First-principles data

Q: What does r2SCAN+rVV10 give for the etch step *GeCl2 + HCl(g) → *GeCl2-Cl + H (on 1 O) (HCl splitting its H-Cl bond; once the site has reacted with 2 HCl) on bare rutile GeO2(110) (1.07 nm² cell) (remark: not checked against measurements; an adsorbed atom ends beneath the surface; other bonds change too; sensitive to the slab's thickness)?
A: The ΔE of the same dissociation, separated reactants to lowest-energy product found, bonding not necessarily as in the equation is -1.09 eV.

Q: What does r2SCAN+rVV10 give for the etch step Br2(g) → 2 Br (each on 1 Ge) (Br2 breaking its Br-Br bond) on bare Ge(100), with buckled dimers (p(2×2)) (1.28 nm² cell) (remark: not checked against measurements)?
A: The ΔE of the same dissociation, separated reactants to lowest-energy product found, bonding not necessarily as in the equation is -4.05 eV.

Task: estimate the RPBE//r2SCAN+rVV10 result for the etch step *ZrF4 + HF(g) → *ZrF4-F + H (on 1 O) (HF splitting its H-F bond) on fluorinated monoclinic ZrO2(-111), with 18.0 F per nm² (at a site with one Zr that starts bonded to O at 1.97, O at 1.99, O at 2.24, F at 2.02, F at 2.07, F at 2.16 and F at 2.36 Å, 1.33 nm² cell) (remark: not checked against measurements; an adsorbed atom ends beneath the surface; other bonds change too; the surface is metastable, as it has a lower form).
Answer: ΔE of the same dissociation, separated reactants to lowest-energy product found, bonding not necessarily as in the equation 0.77 eV